Calculated properties

rhombohedral Zn2HgS3 [R3m, no. 160] / Stillinger-Weber (force field) / bulk modulus B 86 GPa
cubic ordered BaS0.75Se0.25 [Pm-3m, no. 221] / DFT-PBEsol / bulk modulus B 45 GPa
triclinic ordered CaAs0.25P2.75 [P1, no. 1] / PET-OMat-S (machine-learned potential) / bulk modulus B 33 GPa
trigonal Ir2LaSrP2 [P-3m1, no. 164] / hybrid DFT (HSE06) / bulk modulus B 115 GPa
PbSbTe3 [P21/m] / DFT (LDA) / bulk modulus B 45 GPa
rhombohedral Ga3ScZn2O8 [R-3m, no. 166] / DFT-PBEsol / bulk modulus B 177 GPa
orthorhombic V2ScN2 [Immm, no. 71] / MACE-MPA-0 (machine-learned potential) / bulk modulus B 169 GPa
monoclinic ordered Ga2Se0.5S2.5 [Cm, no. 8] / MACE-MPA-0+D3(BJ) (machine-learned potential) / bulk modulus B 42 GPa
rhombohedral VMo2C2 [R-3m, no. 166] / hybrid DFT (HSE06) / bulk modulus B 316 GPa
orthorhombic SnBa2O4 [Fddd, no. 70] / rigid-ion Morse (force field) / bulk modulus B 47 GPa
Ta2O5 [Cmmm], at 4.5 GPa / DFT-PBEsol / bulk modulus B 250 GPa
tetragonal MgRb2GeTe4 [I-42m, no. 121] / DFT-PBEsol / bulk modulus B 18 GPa